DFT results

We ran r²SCAN on Zr₃O (P6₃22) (biaxially strained by +1% in the (10-10) plane) (remark: doubtful: the average over energy may be far from the value at the Fermi level itself, and can even change the other way) and found that its near-Fermi-level density of states (DOS, window half-width ≈ 0.2 eV) is 0.635 states/eV per atom.
We ran PBEsol on CdMnTe₂ (P-3m1) (-3% [0001] uniaxial strain) and found that its near-Fermi-level density of states (DOS, window half-width ≈ 0.2 eV) is 0.650 states/eV per atom, its mean Fermi speed is 3.578 10⁵ m/s, its spin polarization near the Fermi level is -7.43 % and its maximum spin magnetic moment on a single atom is 3.897 μ_B.
We ran LDA on Pt₆Ge₂Si (P-62m) (+2% [1-100] uniaxial strain) and found that its near-Fermi-level density of states (DOS, window half-width ≈ 0.2 eV) is 0.207 states/eV per atom, its E_strain is 1.834 meV atom⁻¹ and its applied uniaxial stress (σ > 0 for tension) is 1.986 GPa.
We ran revPBE on SnTiC₂ (R-3m) (biaxially strained by -1.2% in the (0001) plane) and found that its near-Fermi-level density of states (DOS, window half-width ≈ 0.2 eV) is 0.230 states/eV per atom, its mean Fermi speed is 5.069 10⁵ m/s, its E_strain is 4.924 meV atom⁻¹ and its average in-plane stress (tensile positive) is -5.432 GPa.
We ran PBEsol on alpha-Ta and found that its near-Fermi-level density of states (DOS, window half-width ≈ 0.2 eV) is 1.306 states/eV per atom and its mean Fermi speed is 6.118 10⁵ m/s.
When 1T-TiTe₂ (P-3m1) is calculated with LDA, the near-Fermi-level density of states (DOS, window half-width ≈ 0.2 eV) is 0.490 states/eV per atom and the mean Fermi speed is 4.531 10⁵ m/s.
We ran PBEsol on Mg₄VN₄ (P-43m) (biaxially strained by +1.2% in the (001) plane) and found that its near-Fermi-level density of states (DOS, window half-width ≈ 0.2 eV) is 0.327 states/eV per atom, its spin polarization near the Fermi level is 99.62 %, its maximum spin magnetic moment on a single atom is 0.985 μ_B, its E_strain is 2.859 meV atom⁻¹ and its average in-plane stress (tensile positive) is 3.216 GPa.
We ran r²SCAN on RhCuAl₂ (P4mm) and found that its near-Fermi-level density of states (DOS, window half-width ≈ 0.2 eV) is 0.416 states/eV per atom and its mean Fermi speed is 4.970 10⁵ m/s.
We ran PBEsol on ZrWN2 (P4/mmm) and found that its near-Fermi-level density of states (DOS, window half-width ≈ 0.2 eV) is 0.545 states/eV per atom and its mean Fermi speed is 6.278 10⁵ m/s.
When cubic TaC is calculated with PBEsol, the near-Fermi-level density of states (DOS, window half-width ≈ 0.2 eV) is 0.312 states/eV per atom, the mean Fermi speed is 9.633 10⁵ m/s, the Voigt–Reuss–Hill shear modulus is 229.0 GPa, the isotropic Young's modulus in the Voigt–Reuss–Hill (VRH) scheme is 562.9 GPa, the C11 is 775.3 GPa and the C12 is 131.6 GPa. Measurements on TaC (Fm-3m) find a shear modulus of 221 GPa, a Young's modulus of 560 GPa, a C11 of 595 GPa (B1, single crystal, ultrasonics) and a C12 of 150 GPa (B1, single crystal, neutron data).
We ran PBE on Tl2Sn2H5Br (P4/mmm) (at 1 GPa) (remark: doubtful) and found that its near-Fermi-level density of states (DOS, window half-width ≈ 0.2 eV) is 0.075 states/eV per atom.
We ran PBE+D3 on Ga₄NPAs₂ (R3m) and found that its near-Fermi-level density of states (DOS, window half-width ≈ 0.2 eV) is 0.065 states/eV per atom.